Calculated properties

adsorbate-free Co(0001) surface, ordered monolayer of the sulfonic acid C4H10O3S (R-SO3H → RSO3* + ½ H2, R = butyl), 4.76 molecules per nm², 1 per cell by optB88-vdW on rev-vdW-DF2 geometries (remark: not checked against measurements; uncertain by about 0.2 μB) => adsorption-induced change in the spin magnetic moment of the ferromagnetic slab 0.0 μB per molecule